Simulation summary

crystal  space group  system  method  result
ZnMgO2  I41/amd  -0.5% [100] uniaxial strain  DFT-PBEsol  volume 9.5 Å³ per atom
Cd4Se3Te  P3m1  -  DFT-r2SCAN  lattice constant a 4.417 Å; lattice constant c 14.42 Å; density 5.551 g/cm³; mean distance to the nearest neighbour 2.680 Å
Al2PAs  P3m1  -  r2SCAN+rVV10  hole mass (harmonic mean over directions) 0.354 m_e
CuPb2Tl2O6  I4/mmm  7.5 GPa  DFT (LDA)  density of states within about 0.4 eV of the Fermi level 0.121 states/eV per atom